Simulation summary

r2SCAN+rVV10 predicts that the ligand transfer F* + HBr → Br* + HF, which hands Br to a top Si atom (originally bonded to 3 O and 1 F) on a-SiO2 surface, F surface density 4.1 nm⁻² (1.45 nm² cell) (remark: one patch of a glass that a learned potential made; the surface is metastable, as it has a lower form) has a bond length of the newly formed Br–Si bond in the product state of 2.17 Å.